DFT results

intermetallic Sc$_3$Ni$_2$Ga$_9$(123) (Immm), nonmagnetic calculation; DFT-r2SCAN; E$_{vac}$ − E$_F$: 4.32 eV
NiAs-type titanium arsenide; r²SCAN+rVV10; mean atomic volume: 17.5 Å^3/atom
Cd$_7$Zn$_{24}$GaPTe$_{31}$ (R3m); HSEsol; ρ$_{calc}$: 5.75 g/cc; signed distance to the hull of all other phases (positive above): 19 meV per atom
bismuth magnesium bromide Bi$_3$Mg$_2$Br$_4$ (P3); r²SCAN+rVV10; mean atomic volume: 31.6 Å^3/atom
TlAlTeO$_6$ (P321); DFT-r2SCAN; ΔH$_f$: -1.63 eV per atom
scandium titanium carbide ScTiC (Pmmn); DFT-r2SCAN; ΔH$_f$: -0.67 eV per atom
Si27As4 (I-43m); HSE06 with spin-orbit coupling; calculated VBM–CBM gap: 1.03 eV
cesium pertechnetate (Pbcn); r²SCAN+rVV10; ΔH$_f$: -1.85 eV per atom
intermetallic YFe$_3$Co$_2$ (P6/mmm), H$_{i}$ center; DFT-r2SCAN; H binding energy (one added atom): 0.11 eV; volume occupied by a single inserted H atom: 1.4 Å3; change in total magnetization of the cell upon insertion of one H atom: 0.43 Bohr magnetons; net magnetic moment reduction caused by one added H atom: -0.43 Bohr magnetons
Ti3SnO8 (P2); r²SCAN+U; net spin moment: 0.00 Bohr magnetons per atom
hexagonal dicobalt germanide(10-13); DFT-r2SCAN (remark: perhaps lowered by a distortion); surface energy γ: 1.46 J/m^2
antiperovskite Nd$_3$SnN (Pm-3m); DFT-r2SCAN; mean atomic volume: 25.0 Å^3/atom
vanadium disulfide (R-3m); r²SCAN+rVV10; ΔH$_f$: -0.80 eV per atom
Ta$_6$Ni$_{16}$Ge$_3$As$_4$ (I4/mmm); DFT-r2SCAN; bulk modulus K: 225 GPa
Cu2Cr3IrSe8 (P4332); DFT-HSE06; calculated VBM–CBM gap: 0.00 eV
LaZnAsO (Cmcm); DFT-r2SCAN; mean atomic volume: 18.2 Å^3/atom
Y7V8O24 (Cm), ion: Cu, by: interstitial, directions: 1; r²SCAN (on a learned potential's structures, which DFT didn't relax again where its forces were small, with any size correction from that potential's own relaxations); E$_m$ (Cu_i, lowest-barrier path): 5.39 eV
RbSr$_2$GdSn$_{12}$O$_{16}$ (P3); DFT-r2SCAN; ρ$_{calc}$: 5.76 g/cc; signed distance to the hull of all other phases (positive above): 75 meV per atom; cohesive energy: 4.70 eV per atom
zirconium telluride Zr$_{19}$Te$_{20}$ (Pm), (102) surface plane; DFT-r2SCAN; surface energy γ: 1.01 J/m^2
indium gallium iridium oxide In$_6$Ga$_{17}$IrO$_{36}$ (P1); DFT-HSE06; calculated VBM–CBM gap: 1.78 eV
gadolinium tantalum tungsten oxide Gd$_8$Ta$_7$WO$_{32}$ (C2); DFT-r2SCAN; ΔH$_f$: -3.44 eV per atom
As$_2$Se$_2$S (P2$_1$/m); r²SCAN+rVV10; calculated VBM–CBM gap: 0.66 eV [observed: As2Se2S (amorphous): optical gap 1.62 eV (298 K, photon energy where absorption coefficient is about 8 cm-1, optical transmission)]
Hg2ZnS3 (Cmc21); r²SCAN+rVV10; calculated VBM–CBM gap: 0.63 eV
yttrium chromium oxide Y$_7$Cr$_8$O$_{24}$ (Cm); DFT-r2SCAN; G: 99 GPa; Young's modulus of elasticity: 254 GPa
RhSnF7 (C2221); DFT-r2SCAN; ρ$_{calc}$: 5.23 g/cc; signed distance to the hull of all other phases (positive above): 27 meV per atom; cohesive energy: 3.89 eV per atom
magnesium tantalum nitride MgTa$_2$N$_4$ (Cmcm), (131) surface plane; DFT-r2SCAN; surface energy γ: 1.67 J/m^2
cadmium zinc tin nitride CdZn$_2$Sn$_3$N$_6$ (P2$_1$); DFT-HSE06; calculated minimum direct band gap: 1.01 eV; calculated energy gap including spin-orbit interaction: 1.01 eV
cobalt germanide Co$_5$Ge (P-3m1), (01-11) surface plane; DFT-r2SCAN; surface energy γ: 2.10 J/m^2
ordered Hg$_{0.25}$Zn$_{0.75}$S (Pmn2$_1$); DFT-HSE06; calculated minimum direct band gap: 2.46 eV
nickel ruthenium oxide Ni$_{23}$RuO$_{24}$ (C2/m); r²SCAN+U; mean atomic volume: 9.2 Å^3/atom
K$_2$InCr$_2$VS$_8$ (C2/m); DFT-r2SCAN; ΔH$_f$: -1.05 eV per atom
niobium sulfide Nb$_2$S$_3$ (Pc); DFT-r2SCAN; net spin moment: 0.00 Bohr magnetons per atom